Computed values

Au$_2$GaBi in R-3m, No. 166 was studied in DFT-r2SCAN, where its average Bader charge of Au equals -0.64 e, its average Bader charge of Ga equals 0.65 e and its average Bader charge of Bi equals 0.63 e.
La$_5$NiSn$_2$ in Pbam, No. 55 was studied in DFT-r2SCAN, where its per-atom electron population of the occupied Sn(5s) states equals 1.4, its normalized first moment of the occupied Sn 5s projected density of states about E$_F$ equals -6.89 eV, its per-atom electron population of the occupied Sn(5p) states equals 3.0 and its normalized first moment of the occupied Sn 5p projected density of states about E$_F$ equals -1.52 eV.
Within r2SCAN+rVV10, KCeUS$_4$ in Imma, No. 74 is found to have a net spin moment of 0.29 Bohr magnetons per atom.
Ca6MgAg2 in Immm was studied in DFT-r2SCAN, where its Ag–Ag nearest-neighbor distance equals 2.91 Å, its d$_{NN}$(Ca–Ag) equals 3.07 Å, its d$_{NN}$(Mg–Ag) equals 3.22 Å and its d$_{NN}$(Ca–Mg) equals 3.45 Å.
Within DFT-HSE06, C$_{15}$H$_{13}$ClO$_4$ in P-1, No. 2 is found to have a computed electronic band gap of 3.42 eV.
Within r2SCAN+rVV10, TeS$_7$Cl$_2$ in Pnma, No. 62 is found to have a m$_e$* of 2.40 m0.
Within DFT-r2SCAN, Be$_2$Sn$_2$As$_3$P in C2, No. 5 is found to have an elastic constant C$_{44}$ of 61.0 GPa, an elastic constant C$_{55}$ of 44.3 GPa, an elastic constant C$_{66}$ of 60.2 GPa, an elastic constant C$_{15}$ of -11.4 GPa, an elastic constant C$_{25}$ of -1.2 GPa and an elastic constant C$_{35}$ of 11.3 GPa.
Within r2SCAN shifted to the HSE06 gap, BaCu2F8 in I422 is found to have a long-wavelength limit of the optical refractive index n$_∞$ of 1.57, a high-frequency relative permittivity of 2.47, an index of refraction at 589 nm of 1.60, a long-wavelength refractive-index anisotropy of 0.130, an optical anisotropy Δn (589 nm) of 0.145 and an Abbe number (ν$_d$) of 25.
Within DFT-HSE06, VBr$_2$Cl in Cmcm, No. 63 is found to have a computed direct band gap of 2.63 eV.
YMgIr$_2$Ga$_2$ in P-3m1, No. 164 was studied in DFT-r2SCAN, where its per-atom electron population of the occupied Ga(4p) states equals 2.4 and its normalized first moment of the occupied Ga 4p projected density of states about E$_F$ equals -3.53 eV.
Ba$_2$Ir$_3$CuSn$_4$ in P-4m2, No. 115 was studied in DFT-r2SCAN, where its ε$_2$^inter(3 eV) equals 7.7 and its ε$_2$^inter(5 eV) equals 7.7.
Within DFT-r2SCAN, Hf4InC2Se in P-6m2 is found to have a plasma frequency of 3.20 eV, an rms electron group velocity at E$_F$ of 6.53 ×10⁵ m/s, a ρ$_0$ × λ of 31.5 ×10⁻¹⁶ Ω m², a smallest intraband plasma frequency of 2.03 eV, a largest principal plasma frequency of 3.65 eV and a ρ × λ (best axis) of 24.3 ×10⁻¹⁶ Ω m².
Within DFT-r2SCAN, AcAg4Cd2 in I4/mmm is found to have a D(E$_F$) of 0.47 per eV per atom.
Within DFT-r2SCAN, YTaRh2Sb2 in Pmn21 is found to have a m$_e$* of 1.00 m0.
SrRhZn$_2$ in Cmcm, No. 63 was studied in DFT-r2SCAN, where its C$_{abs}$/V of a small sphere in water (400–700 nm) equals 21 μm²/μm³ and its C$_{abs}$/V of a small sphere in water (700–1350 nm) equals 6.1 μm²/μm³.
SrTe2O6 in P312 was studied in DFT-r2SCAN, where its m$_e$* (∥ ab) equals 1.0 m0 and its electron m* (∥ c) equals 4.1 m0.
Within DFT-r2SCAN, RbYbP4O12 in P21/c is found to have an Yb local moment of 0.97 μ_B.
Within DFT-r2SCAN, MnRh$_2$Te$_2$Se$_2$ in C2/m, No. 12 is found to have a per-atom electron population of the occupied Te(5p) states of 4.1, a normalized first moment of the occupied Te 5p projected density of states about E$_F$ of -3.87 eV, a per-atom electron population of the occupied Se(4p) states of 4.6 and a normalized first moment of the occupied Se 4p projected density of states about E$_F$ of -3.84 eV.
Hf$_3$Mo$_3$As$_2$P in P-62m, No. 189 was studied in DFT-r2SCAN, where its elastic constant C$_{11}$ equals 350 GPa, its elastic constant C$_{12}$ equals 147 GPa, its elastic constant C$_{13}$ equals 121 GPa, its elastic constant C$_{33}$ equals 338 GPa and its elastic constant C$_{44}$ equals 133 GPa.
Within r2SCAN+rVV10, RbGaTe$_2$ in I4/mcm, No. 140 is found to have a m$_e$* of 0.31 m0.
Within r2SCAN+rVV10 shifted to the HSE06 gap, LiCdSBr in P3m1, No. 156 is found to have a real part of the refractive index at 589 nm with the electric field perpendicular to c of 2.11 and a refractive index at 589 nm for light polarized along c of 1.98.
YSnTe in P4/nmm, No. 129 was studied in r2SCAN+rVV10, where its bulk modulus K equals 62 GPa.
Within r2SCAN+rVV10, C7H5NSSe in P21/c is found to have a volume per atom of 11.9 Å^3/atom.
La3MnO6S3W in P63/m was studied in DFT-r2SCAN, where its size of the spin moment per manganese atom with spin-orbit interaction included equals 3.50 μ_B.
CaNi$_6$Ga$_6$ in Immm, No. 71 was studied in DFT-r2SCAN, where its ε$_2$^inter(3 eV) equals 13 and its ε$_2$^inter(5 eV) equals 8.9.
K$_3$NbTe$_2$S$_2$ in Fmm2, No. 42 was studied in DFT-HSE06, where its computed electronic band gap equals 2.04 eV.
Within DFT-r2SCAN, Sr$_5$O$_4$ in I4/m, No. 87 is found to have an elastic constant C$_{11}$ of 120 GPa, an elastic constant C$_{12}$ of 36.6 GPa, an elastic constant C$_{13}$ of 42.9 GPa, an elastic constant C$_{33}$ of 125 GPa, an elastic constant C$_{44}$ of 48.9 GPa and an elastic constant C$_{66}$ of 44.7 GPa.
Within r2SCAN+U, CaW$_3$O$_9$ in P2$_1$/m, No. 11 is found to have a formation enthalpy of -2.42 eV atom⁻¹.
MoFe4Ru in F-43m was studied in DFT-r2SCAN, where its optical dielectric constant (real part, 633 nm) equals -3.6 and its imaginary part of the relative permittivity at 633 nm equals 37.
Within DFT-r2SCAN, YAuGa in C2/m, No. 12 is found to have a Ga–Ga nearest-neighbor distance of 2.55 Å, a d$_{NN}$(Au–Ga) of 2.58 Å and a d$_{NN}$(Y–Au) of 3.05 Å.
Within DFT-r2SCAN, ruthenium-99 Mössbauer spectra of CaBi$_3$Ru$_4$O$_{14}$ in C2, No. 5 is found to have a mean IS (vs. metallic Ru) of -0.23 mm/s.
Within DFT-r2SCAN, YbSiN$_2$ in P2$_1$/c, No. 14 is found to have a hull distance of 86 meV/atom, a crystal binding energy relative to isolated atoms of 5.45 eV atom⁻¹, a ρ of 7.60 g/cm³ and a formation energy per atom including spin-orbit coupling of -1.358 eV atom⁻¹.